HSE06 predicts that the (110) surface of Au5AgZn4 (space group P4/mmm) (8.6 Å film) has an electronic density of states near the Fermi level (within about 0.2 eV) of 0.218 states/eV per atom.
BEEF-vdW gives a (110)-oriented Co2 Ga1 Nb1 surface (space group No. 225) (thickness t = 6.2 Å) a net magnetization of 0.03 μ_B/atom.